Calculated properties

tetragonal RbKBrI in P4/mmm (+2.4% biaxial strain parallel to (001)) was studied in PBE0, where its theoretical band gap equals 5.62 eV.

cubic Ba₂ZrPbO₆ in Fm3̄m (-3% biaxial strain parallel to (001)) was studied in HSE06@PBE, where its theoretical band gap equals 4.07 eV.

tetragonal Cs₂RbF₃ in I4/mmm ((110)-plane biaxial strain: +2.4%, cell clamped out of plane) was studied in PBE0@PBE, where its theoretical band gap equals 7.75 eV.

ScInN2 in P4/mmm was studied in DFT (LDA), where its theoretical band gap equals 0.62 eV.

rhombohedral LiLa₂FeO₆ in R3̄ (-1.2% biaxial strain parallel to (0001)) was studied in hybrid DFT (HSE06) (remark: doubtful: the step to a band edge, which was taken from another method's bands, may not hold here), where its theoretical band gap equals 2.63 eV.

Within DFT-PBE, tetragonal ordered Zn₀.₅Hg₀.₅S in P4̄m2 is found to have a theoretical band gap of 0.59 eV.

Within hybrid DFT (HSE06), a sheet of CdF2 is found to have a theoretical band gap of 5.91 eV.

Within MS2, orthorhombic MgCdZn₂O₄ in Amm2 (-1.2% biaxial strain parallel to (001)) is found to have a theoretical band gap of 0.75 eV.